Q: What does DFT (PBEsol) give for Al<sub>Y</sub> (q = 0) (4-fold site) in Y<sub>3</sub>Al<sub>2</sub> [P4/mbm] (30-atom simulation cell, Al-rich chemical potentials)?
A: The ΔE<sub>f</sub> is -0.86 eV.

Q: What does DFT (PBEsol) give for a (010) film of Sc3Ta2NbC6 (about 14 Å thick ({11-20} on the underlying hexagonal axes), with Y for the outermost Sc)?
A: The E<sub>vac</sub> − E<sub>F</sub> is 3.36 eV.

Task: estimate the HISS result for ZrTaC<sub>2</sub>(001) [P4/nmm] (9.1 Å thick).
Answer: E<sub>vac</sub> − E<sub>F</sub> 3.09 eV

Q: What does PBEsol+D3(BJ) give for In<sub>Ga</sub> (next to 2 N) in Ga<sub>3</sub>NAs<sub>2</sub> [C222<sub>1</sub>] (1 out of 12) (remark: doubtful: it includes the strain energy of another functional's geometry)?
A: The substitutional energy is 0.50 eV.

Task: estimate the r2SCAN+SOC result for ordered In<sub>0.5</sub>Al<sub>0.5</sub>P<sub>0.75</sub>Sb<sub>0.25</sub> [Cm].
Answer: V/N 24.9 Å^3/atom

Task: estimate the OFR2 result for Ag<sub>In</sub> in Mg<sub>5</sub>PdIn [P4/mmm] (1 out of 4).
Answer: average DOS within approximately ±0.4 eV of the Fermi level 0.380 states/eV per atom

Q: What does DFT (PBEsol) give for MgAgZn<sub>2</sub> [I-4m2]?
A: The average DOS within approximately ±0.2 eV of the Fermi level is 0.246 states/eV per atom, the Fermi-surface average of v<sub>F</sub> is 10.75 10⁵ m/s, the shear modulus (VRH average) is 19.65 GPa, the E<sub>VRH</sub> is 54.46 GPa, the second-order elastic constant C<sub>11</sub> is 99.03 GPa and the second-order elastic constant C<sub>12</sub> is 64.98 GPa.

Task: estimate the PET-OMAD-S (machine-learned potential) result for LaPd<sub>3</sub>In<sub>2</sub> [P6<sub>3</sub>/mmc].
Answer: second-order elastic constant C<sub>44</sub> 26.96 GPa and ν<sub>H</sub> 0.381

Task: estimate the HSE06 hybrid DFT result for P<sub>As</sub> (q = 0) (site 1 of 4) in In<sub>2</sub>GaPAs<sub>2</sub> [Pm] (simulation box of 24 atoms).
Answer: computed largest energy gap near the Fermi level 0.699 eV and computed HOMO-LUMO energy gap ΔE<sub>HL</sub> 0.699 eV

Task: estimate the SevenNet-0 (machine-learned potential) result for CaZn3PS2Cl [Immm] (remark: doubtful: the cell and its end members may not have kept one structure).
Answer: mixing enthalpy with respect to I4/mmm Ca<sub>4</sub>PS<sub>2</sub>Cl and I4/mmm Zn<sub>4</sub>PS<sub>2</sub>Cl 21.25 meV/atom

Q: What does HSE06 hybrid DFT give for S substituting for O (next to 3 Li and 3 Nb) in Li3NbO4 [I-43m] (1 in 16)?
A: The computed largest energy gap near the Fermi level is 4.556 eV and the computed HOMO-LUMO energy gap ΔE<sub>HL</sub> is 4.556 eV.

Q: What does DFT (PBEsol) give for Hf<sub>2</sub>Nb<sub>2</sub>CN<sub>2</sub>(010) [Imm2] (8.9 Å thick)?
A: The computed band-gap energy is 0.00 eV.

Task: estimate the r2SCAN+rVV10 result for CoGe<sub>2</sub> [C2/m].
Answer: V/N 14.1 Å^3/atom

Task: estimate the r2SCAN meta-GGA result for V<sub>Al</sub> (q = 0) (site 1 of 7) in Al<sub>7</sub>P<sub>4</sub>As<sub>3</sub> [Cm] (simulation box of 42 atoms).
Answer: total spin moment m<sub>s</sub> of the cell 3 μ_B and maximum spin magnetic moment on a single atom 0.379 μ_B

Q: What does DFT (PBEsol) give for Sn substituting for Mg (13-fold site) in Mg2Ga [P-62c] (8.33% Sn)?
A: The unit cell dimension a is 7.807 angstrom, the lattice parameter c is 6.842 angstrom, the mean dopant-site bond length (CN = 13) is 3.153 angstrom and the atomic volume change ΔΩ/Ω<sub>0</sub> is 1.433 %.

Task: estimate the OFR2 result for ordered Ga<sub>0.5</sub>Al<sub>0.5</sub>As<sub>0.5</sub>Sb<sub>0.5</sub> [R3m] (remark: doubtful: it includes the strain energy of another functional's geometry).
Answer: ΔH<sub>f</sub> -0.29 eV per atom

Q: What does MS2 give for K<sub>2</sub>ZrCl<sub>4</sub>Br<sub>2</sub> [I4/m] (remark: doubtful: it includes the strain energy of another functional's geometry)?
A: The ΔH<sub>f</sub> is -2.00 eV per atom.

Q: What does r2SCAN meta-GGA give for Ti<sub>4</sub>PdZn [P4/mmm]?
A: The K<sub>0</sub> is 135 GPa.

Q: What does r2SCAN+rVV10 give for hexagonal KLiSO<sub>4</sub>?
A: The computed largest energy gap near the Fermi level is 5.960 eV and the computed HOMO-LUMO energy gap ΔE<sub>HL</sub> is 5.960 eV.

Q: What does DFT (PBEsol) give for Ir<sub>3</sub>Co<sub>2</sub> [R-3m]?
A: The average DOS within approximately ±0.2 eV of the Fermi level is 1.179 states/eV per atom, the spin polarization near the Fermi level is -13.66 %, the shear modulus (VRH average) is 194.7 GPa, the E<sub>VRH</sub> is 484.5 GPa, the second-order elastic constant C<sub>11</sub> is 635.7 GPa and the second-order elastic constant C<sub>12</sub> is 192.5 GPa.

Q: What does HSE06 hybrid DFT give for Zr<sub>4</sub>N<sub>5</sub>(100) [I4/m] (10.8 Å thick)?
A: The computed band-gap energy is 0.00 eV.

Q: What does r2SCAN+rVV10 give for Sc<sub>4</sub>PtNi<sub>3</sub>(11-20) [R-3m] (4.5 Å thick)?
A: The E<sub>vac</sub> − E<sub>F</sub> is 3.38 eV.

Task: estimate the r2SCAN meta-GGA result for FeGa<sub>2</sub>Al<sub>6</sub>(10-10) [P-62m] (18.2 Å thick).
Answer: average nearest-neighbour interatomic distance 2.514 angstrom, film thickness measured between the outermost atomic centers 16.59 angstrom and minimum distance between any two atoms 2.424 angstrom

Q: What does HSE06 hybrid DFT give for Y<sub>2</sub>SnTe<sub>4</sub> [P-1]?
A: The computed largest energy gap near the Fermi level is 0.890 eV and the computed HOMO-LUMO energy gap ΔE<sub>HL</sub> is 0.890 eV.